Simulation summary

crystal, symmetry, theory, remark, formation energy [eV/atom]
In₃PdRh₂Y₃, "P-62m, No. 189", PBEsol, -, -0.8
InLaO₆Pt, "P312, No. 149", MS2, doubtful: it includes the strain energy of another functional's geometry, -1.6
CoSnZr, "P-62m, No. 189", PBEsol, -, -0.6
HfRh₅, "Cmmm, No. 65", LAK, doubtful: it includes the strain energy of another functional's geometry, -0.5
CsInTe₂, "Ama2, No. 40", WC, doubtful: it includes the strain energy of another functional's geometry, -0.6
Pb4SnSeTe4, I4/mmm, WC, -, -0.4
HgLi₂S₃SeSi, "Cc, No. 9", HSE06, -, -0.9
Co₂MoY₂, "Immm, No. 71", vdW-DF-cx, doubtful: it includes the strain energy of another functional's geometry, -0.1
Ni₄Zn₅, "I4/mmm, No. 139", r2SCAN, -, -0.2
Na3MnO4, I-42m, HSE06, -, -1.6
S₅SbW, "C2/c, No. 15", r2SCAN+SOC, doubtful: it includes the strain energy of another functional's geometry, -0.2
As₂CdPb, "Ama2, No. 40", r2SCAN+D3(BJ), -, 0.0
B₄Ga₂N₃P₃, "P3m1, No. 156", PBEsol, -, -0.3
AlAsB₃P₃, "Pmm2, No. 25", RPA@r2SCAN, -, -0.3
Br₂I₄K₂Nb, "I4/mmm, No. 139", r2SCAN, -, -1.3
Ga₄NP₂Sb, "Pm, No. 6", LDA, doubtful: it includes the strain energy of another functional's geometry, -0.2